{"compound": "Hf2S", "space_group": "P-3m1", "system": "W substituting for Hf, 1 in 18", "method": "PET-OMat-S (machine-learned potential)", "ΔE_sub [eV]": 2.31}